compound	space group	system	theory	remark	result
t-zirconia	-	Ba incorporated on the Zr sublattice, Δμi = 0 for all elements, relative to the elemental phases	HSE06	a hybrid suits this metal reservoir poorly; not checked against measurements	formation energy for EF in the middle of the band gap 5.75 eV; favoured charge state with the Fermi energy at the middle of the band gap -2 e; formation energy in the 0 charge state with the Fermi level at the valence band maximum 7.81 eV; formation energy in the -2 charge state with the Fermi level at the valence band maximum 11.49 eV
GeSi3	P-4m2	Pd incorporated on the Ge sublattice, ordered alloy, elemental reference states for all atomic chemical potentials	r2SCAN with HSE06 band edges	not checked against measurements	formation energy for EF in the middle of the band gap 0.99 eV; favoured charge state with the Fermi energy at the middle of the band gap 0.00 e
tetragonal tin monoxide	-	Ar in an interstitial position, Δμi = 0 for all elements, relative to the elemental phases	r2SCAN+rVV10 with HSE06 band edges	an unsure finite-size correction; a lower state may be missing; not converged with the cell's size; not checked against measurements	formation energy for EF in the middle of the band gap 4.48 eV; favoured charge state with the Fermi energy at the middle of the band gap 0.00 e
B-Ta2O5	C2/c	Si on O's site, on the 4e site with 2 Ta neighbours at a mean 1.91 Å, with the pure elements as reservoirs	r2SCAN with HSE06 band edges	a lower state may be missing; an unsure finite-size correction; not checked against measurements	formation energy for EF in the middle of the band gap -1.48 eV; favoured charge state with the Fermi energy at the middle of the band gap 6 e
4H-SiC	P63mc	As on C's site, on the 2b site with 4 Si neighbours at a mean 1.88 Å, with the pure elements as reservoirs	HSE06	not checked against measurements	formation energy for EF in the middle of the band gap 3.08 eV; favoured charge state with the Fermi energy at the middle of the band gap 1 e; formation energy in the +1 charge state with the Fermi level at the valence band maximum 1.51 eV; formation energy in the 0 charge state with the Fermi level at the valence band maximum 4.48 eV
wurtzite zinc oxide	-	Au incorporated on the Zn sublattice, Δμi = 0 for all elements, relative to the elemental phases	rev-vdW-DF2 with HSE06 band edges	not checked against measurements	formation energy for EF in the middle of the band gap 4.88 eV; favoured charge state with the Fermi energy at the middle of the band gap 0.00 e
AlSb	F-43m	W on Al's site, with the pure elements as reservoirs	r2SCAN+rVV10 with HSE06 band edges	not checked against measurements	formation energy for EF in the middle of the band gap 4.29 eV; favoured charge state with the Fermi energy at the middle of the band gap 1 e
rhombohedral germanium telluride	-	N incorporated on the Te sublattice, Δμi = 0 for all elements, relative to the elemental phases	HSE06	not checked against measurements	formation energy for EF in the middle of the band gap 1.48 eV; favoured charge state with the Fermi energy at the middle of the band gap -1 e; formation energy in the -1 charge state with the Fermi level at the valence band maximum 1.84 eV